Simulation summary

| formula | system | functional | remark | solute-to-nearest-Ru distance for the Ta solute [angstrom] | solute-to-nearest-Al distance for the Ta solute [angstrom] | Bader charge of the tantalum solute [e] | Voronoi cell volume of the Ta solute [Å^3] |
|---|---|---|---|---|---|---|---|
| Ta substituting for Al at the coincidence interface of RuAl(110) with Ti-terminated TiN(111) | most stable site, one solute atom per 1.64 nm², matched at 13:21 surface cells, rotated by 11.3°, TiN strained by 1.7% and -1.2% | DFT (r2SCAN) | an idealized interface, with no sites tried inside the TiN | 2.59 | 2.92 | 1.39 | 14.2 |